Computed values

Task: estimate the optB88-vdW//r2SCAN+rVV10 result for the reaction MoO2Cl2 → MoOCl2* + O* at a full inhibitor layer of butylphosphonic acid (bound by BuPO3H2 → PC4H10O3* + ½ H2; 5.9 per nm²) on Mo(110) (clean surface) (1.54 nm² of surface per supercell) (remark: not checked against measurements; a structure isn't fully relaxed; from a constrained structure, not a true saddle; its electronic state is in doubt; the adsorbed precursor is ionized, so this holds only at about one per cell; the inhibitors move aside, over an unknown barrier).
Answer: activation barrier (from the adsorbed state) 5.64 eV

Q: What does a collision-limit estimate on CCSD(T)//PBE0-D3(BJ) give for the gas-phase reaction TiEt4 → TiEt3 + Et (remark: not checked against measurements)?
A: The log10 of an upper bound on the high-pressure rate constant in s⁻¹ (200 °C) is -9.4, the log10 of an upper bound on the high-pressure rate constant in s⁻¹ (300 °C) is -4.4 and the log10 of an upper bound on the high-pressure rate constant in s⁻¹ (400 °C) is -0.9.

Q: What does rev-vdW-DF2//r2SCAN+rVV10 give for the reaction Cl* + H* → HCl(g) (recombinative desorption) at neighbouring atoms of two dimers in one row (Si-Cl and Si-H) on otherwise hydrogen-terminated silicon (001)-(2×1) with one phosphorus atom in the nearest equivalent top site not bonded to the reaction site (H-free P, 2.36 nm² cell) (remark: r2SCAN+rVV10 missed its lab check on barriers; a lower path may exist)?
A: The activation barrier is 2.74 eV, the reverse barrier (from the adsorbed products) is -0.14 eV and the overall barrier (largest rise from any state to a later one, desorption included) is 3.08 eV.

Task: estimate the r2SCAN on r2SCAN+rVV10 geometries result for a free-standing (011) film of 8 cation layers cut from monoclinic (P21/c) HfO2 (with 3 NH3 taken up on each face per 37 Å² cell) (remark: not checked against measurements; sensitive to the arrangement of H).
Answer: magnitude of the difference between its faces' vacuum levels 0.11 eV

Task: estimate the r2SCAN+rVV10//rev-vdW-DF2 result for *BHF<sub>2</sub> → *BHF + *F over Ru(0001) (remark: the same calculation in rev-vdW-DF2 missed its lab check; a reactant or product has no intact minimum).
Answer: activation barrier from the adsorbed reactant 0.73 eV and energy of the transition state relative to the gas-phase reactant -0.57 eV

Task: estimate the RPBE//rev-vdW-DF2 result for the rhodium fluoride RhF<sub>5</sub> (P2<sub>1</sub>/c) (remark: not checked against measurements; open d shells are described poorly without a U).
Answer: harmonic enthalpy of formation at 298 K (from solid Rh and F2 gas at 1 bar) -1.266 eV/atom

Q: What does harmonic transition-state theory on optB88-vdW//rev-vdW-DF2 give for the reaction SiHI2* → SiI2* + H* on Cu(111) (remark: the same calculation in rev-vdW-DF2 missed its lab check on barriers; only an estimate, as no saddle converged; a reactant or product has no intact minimum)?
A: The log10 of the backward rate constant in s⁻¹ (300 °C, per site at unit coverages) is 13.1.

Q: What does HSE06-D3(BJ)//r2SCAN+rVV10 give for the reaction O-H* + O-Ru(C5H5)* → (O)2Ru* + CpH (later ligand exchange; following O-H* + RuCp2 → O-Ru(C5H5)* + CpH; the grafted Ru is bonded to one O and one OH of the surface) on amorphous SiO2 with 4.1 OH per nm² (1.45 nm² cell) (remark: not checked against measurements; may be largely strain; one patch of a glass that a learned potential made)?
A: The reaction energy (to the separated products) is 3.63 eV, the reaction energy (to the adsorbed products, before desorption) is 0.97 eV and the desorption energy of the gaseous product is 2.67 eV.

Task: estimate the r2SCAN-D4//PBE0-D3(BJ) result for the gas-phase reaction ZnCl(OiPr) → Zn(OiPr) + Cl.
Answer: bond dissociation enthalpy at 298 K 433.5 kJ/mol

Task: estimate the HSE06 ΔSCF on r2SCAN+rVV10 geometries result for a C atom (in C4H10AlO; bonded to H, O and 2 C) of the adsorbed product of the step N-H* + AlMe2(OiPr) → N-AlMe(OiPr)* + CH4 on β-Si3N4(0001) with 6.0 NH2 and 6.0 NH per nm² (coverage 0.67 per nm²) (remark: its lab check passed, but had no case like this; the product may have lower forms).
Answer: core-level C 1s binding energy (from the vacuum level of the adsorbate-free surface, calibrated to one measured line) 290.25 eV

Task: estimate the r2SCAN+rVV10 result for a free-standing (110) slab of nonpolar orthorhombic (Pbcn) ZrO<sub>2</sub> with 4 cation layers (indexed with a = 5.0 Å, b = 5.6 Å, c = 5.2 Å, coverage of 2 H<sub>2</sub>O per 39 Å² on each surface) (remark: this method missed its lab check; the Pbcn crystal isn't quite a minimum; it may have no barrier to the lower form; only metastable).
Answer: surface energy (mean of both faces, relative to the crystal and free H2O at 0 K) 0.05 J/m2 and energy change from the bare film (per H2O taken up, negative if favorable) -1.961 eV

Task: estimate the transition-state theory on r2SCAN+rVV10 result for MoO2Br2 adsorbed on H-terminated Si(100)-(2×1), one H per surface dimer atom (1.18 nm² of surface per supercell) (remark: not checked against measurements).
Answer: log10 of the rate constant of molecular desorption in s⁻¹ (150 °C) 12.7

Task: estimate the PBE0-D3(BJ)//ωB97X-D3(BJ) result for the gas-phase dissociative electron attachment e⁻ + GaMe2(nBu) → GaMe(nBu) + CH3⁻ (remark: not checked against measurements).
Answer: thermochemical threshold energy at 0 K 3.19 eV

Task: estimate the rev-vdW-DF2 result for Janus MoSSe (S-Mo-Se from bottom to top) on monolayer WSe<sub>2</sub> with AbA CaC stacking (atomic planes listed from the bottom, A/B/C for anions, layers strained to share one in-plane unit cell) (remark: not checked against measurements).
Answer: valence band maximum relative to the vacuum above -4.622 eV and conduction band minimum relative to the vacuum above -4.015 eV

Task: estimate the r²SCAN result for P substituting for Al at the (112)[1-10] symmetric tilt grain boundary in θ-CuAl2 (one solute atom per 0.83 nm²) (remark: not checked against measurements; the fracture surfaces are metastable).
Answer: Rice-Wang change in the work of separation per solute atom (negative if embrittling) (solute left where the cleavage finds it) -1.18 eV, change in the work of separation per area (solute left where the cleavage finds it) -0.23 J/m² and free-surface segregation energy from a substitutional site in bulk CuAl2 (negative if bound) (solute left where the cleavage finds it) -1.46 eV

Task: estimate the HSE06 on r2SCAN geometries result for a Zn atom (neighbours O at 1.92, 1.97 and 2.03 Å; nearest metal Ga at 2.87 Å; 3.82 Å from the defect) at an O vacancy holding one H (charge 0; as H on metal; the missing O was bonded to 1 Ga and 3 Zn; nearest metals Ga at 1.6 Å, Zn at 1.8 Å, Zn at 2.2 Å, Zn at 3.7 Å and Zn at 3.8 Å) in a-InGaZnO<sub>4</sub> at a low density of 4.75 g/cm³ (remark: a learned potential made the glass; this form is never the stable one in HSE06).
Answer: net s spin on the atom (in its PAW sphere) 0.033 electrons, net p spin on the atom (in its PAW sphere) 0.036 electrons and net d spin on the atom (in its PAW sphere) 0.015 electrons